| crystal | symmetry | system | theory | remark | result | lab value |
|---|---|---|---|---|---|---|
| monoclinic Ge₃SiSn | Cm, no. 8 | point defect V_{Si}⁰ (site 2 of 2), 30-atom cell, from the pure elements | AM05 | doubtful: it includes the strain energy of another functional's geometry | defect formation energy 2.27 eV | - |
| rhombohedral Cu₂MgSe₂(101̄1) slab | R3̄m, no. 166 | 10.0 Å film | HSE06 | - | calculated band gap 1.41 eV | - |
| monoclinic F₈LuSrY | C2, no. 5 | - | PET-MAD-S 1.6 (machine-learned potential) | - | transverse speed of sound in a polycrystal 2.399 km/s; elastic Debye temperature 341.6 K | - |
| ZrRuNiIn | F-43m | (110) surface, 4.5 Å film | r2SCAN | - | mean distance to the nearest neighbour 2.520 Å; distance between the film's outermost nuclei 2.722 Å; shortest distance between two atoms 2.434 Å | - |
| monoclinic Cl₂H₄O₂V | C2/m, no. 12 | point defect Br_{Cl}, 1 in 10 | LDA | not the ground state; doubtful: it includes the strain energy of another functional's geometry | substitution energy 0.40 eV | - |
| triclinic Ga₃Zn₇ | P1̄, no. 2 | point defect Ga_{Zn}⁰ (site 3 of 4), 30-atom cell | mBEEF | - | density of states within about 0.4 eV of the Fermi level 0.267 states/eV per atom | - |
| MgScAlO4 | Imma | neutral Sc vacancy, 28-atom cell | vdW-DF-cx | - | net spin moment of the cell 3 μB; largest spin moment on one atom 0.572 μB | - |
| monoclinic Ge₁₁Sn | Pm, no. 6 | point defect V_{Ge}⁰ (site 2 of 11), 24-atom cell, Sn-rich | PBEsol | doubtful: a label or description may not fit the structure that was computed | defect formation energy 1.49 eV | - |
| CaMgTe2Mo2O12 | P-4 | - | rev-vdW-DF2 | - | onset of strong absorption (10 per μm) 3.131 eV; reflectance at 589 nm 18.03 %; refractive index at 589 nm 2.476; extinction coefficient at 589 nm 0.000; refractive index at 193 nm 2.400; extinction coefficient at 193 nm 1.337 | - |
| trigonal ZrW₂O₈ (zirconium tungstate) | P3̄m1, no. 164 | - | HSE12s+SOC | - | calculated band gap 5.03 eV | ZrW2O8 (P213): band gap = 4.0 eV (powder) |
| rhombohedral PtRu₆(112̄0) slab | R3̄m, no. 166 | 6.7 Å film | r2SCAN | - | mean distance to the nearest neighbour 2.543 Å; distance between the film's outermost nuclei 5.406 Å; shortest distance between two atoms 2.511 Å | - |
| Sc3RhCu2 | P-3m1 | - | PBEsol | - | density of states within about 0.4 eV of the Fermi level 0.703 states/eV per atom; shear modulus (Hill average) 42.41 GPa; Young's modulus (Hill average) 113.2 GPa; elastic constant C11 176.4 GPa; elastic constant C12 87.35 GPa; elastic constant C13 78.71 GPa | - |
| rhombohedral Al₂CuTi | R3̄m, no. 166 | - | LDA | - | density of states within about 0.2 eV of the Fermi level 0.752 states/eV per atom | - |
| orthorhombic Pb₃S₄Sn | Pmn2₁, no. 31 | point defect V_{Pb}⁰ (site 1 of 2), 32-atom cell | GW (G0W0 from r2SCAN) | - | calculated widest gap near the Fermi level 0.589 eV; calculated gap between filled and empty levels 0.589 eV | - |
| cubic CoFeTiV | F4̄3m, no. 216 | - | PBEsol+SOC | - | density of states within about 0.2 eV of the Fermi level 0.983 states/eV per atom; largest spin moment on one atom 1.052 μB; largest orbital moment on one atom, in size 0.040 μB | - |
| trigonal C₂Cr₃Si₂Ti | P3m1, no. 156 | point defect Cl_{C} (next to 3 Cr and 3 Ti), 1 in 8 | MACE-MPA-0 (machine-learned potential) | - | substitution energy 2.26 eV | - |
| monoclinic Mg₄NiO₅(100) slab | C2/m, no. 12 | 17.1 Å film | vdW-DF-cx | - | work function 3.73 eV | - |
| tetragonal CeOsSi₃ | I4mm, no. 107 | point defect V_{Ce}⁰, 25-atom cell, from the pure elements | SCAN | doubtful: it includes the strain energy of another functional's geometry | defect formation energy 5.14 eV | - |
| Na2Pb2S3 | C2/m | - | HSE06 | - | lattice constant a 14.06 Å; lattice constant b 4.304 Å; lattice constant c 7.130 Å; density 4.566 g/cm³; mean distance to the nearest neighbour 2.683 Å; β of the conventional cell 110.2 ° | - |
| cubic AuBiPdPt | F4̄3m, no. 216 | point defect Mg_{Bi}, 1 in 8 | MS-B86bl | doubtful: it includes the strain energy of another functional's geometry | substitution energy -1.25 eV | - |
| monoclinic Ca₅MnP₄(010) slab | Cm, no. 8 | 6.1 Å film | HSE12s | not the ground state | net moment 0.40 μB/atom | - |
| tetragonal AgAl₃Y₄(110) slab | P4/mmm, no. 123 | 10.0 Å film | EV93 | - | calculated band gap 0.00 eV | - |
| tetragonal GeLa₆Sn | P4/mmm, no. 123 | point defect V_{La}⁰ (next to 8 La and 4 Sn), 32-atom cell | r2SCAN | - | mean outward shift of the defect site's first shell of neighbours -0.143 Å; largest shift of a host atom 0.255 Å | - |
| rhombohedral Br₃LiSn(112̄0) slab | R3c, no. 161 | 14.4 Å film | PBEsol | - | electron affinity 3.72 eV | - |
| monoclinic C₃Ge₂ | Cm, no. 8 | - | GFN1-xTB (tight binding) | - | calculated band gap 0.91 eV | - |
| tetragonal As₄CdGePbZn | I4̄, no. 82 | - | r2SCAN | - | energy of mixing from CdZnGe2As4 and CdZnPb2As4 in the I-4 structure 15.97 meV/atom | - |
| TaSn3S8 | P2/m | neutral Cu interstitial, 24-atom cell | HSE06+D3(BJ) | - | density of states within about 0.4 eV of the Fermi level 0.165 states/eV per atom | - |
| orthorhombic AgAu₄Pt(110) slab | Cmc2₁, no. 36 | 8.4 Å film | HISS | - | work function 5.06 eV | - |
| tetragonal Ni₃PtSi₄Zr₂ | P4̄m2, no. 115 | point defect Zr_{Si}⁰ (site 2 of 3), 40-atom cell, from the pure elements | r2SCAN | - | defect formation energy 2.20 eV | - |
| AlF₆K₂ | - | (101̄0) slab, about 10 Å thick (on the ordered crystal's own axes), with Na for the outermost K | HSE12 | - | density of states within about 0.2 eV of the Fermi level 0.311 states/eV per atom | - |
| hexagonal Ba₃Ga₂In₃ | P6₃/mmc, no. 194 | point defect Nᵢ⁰, 32-atom cell | PBEsol | - | density of states within about 0.4 eV of the Fermi level 0.491 states/eV per atom | - |
| LaIr2SiGe | I212121 | - | r2SCAN | - | density of states within about 0.4 eV of the Fermi level 0.500 states/eV per atom; energy of mixing from LaIr2Ge2 and LaIr2Si2 in the P4/nmm structure 2.942 meV/atom | - |